DFT (PBEsol) predicts that an atomic Cl adsorbate on the (111)-oriented surface of cubic Co (space group Fm-3m) ((1×1) (332) vicinal, B step (close-packed, triangular microfacet), w = 11.3 Å, step-site Cl with 1 + 1 Co neighbours (edge + terrace), Cl spacing along the step 7.3 Å) has a magnetic moment of Cl of 0.1 μB.